r²SCAN run on Ra2PmPtO6 (Fm-3m, No. 225) finished: ΔE_f = -2.38 eV per atom